Calculated properties

monoclinic YZr5N4 in C2/m, monoclinic, dilute solid solution of manganese
functional: DFT-r2SCAN
heat of solution of Mn: 1.50 eV
heat of solution of Mn at saturation: 1.64 eV
change of volume by one atom of Mn: -4.3 Å³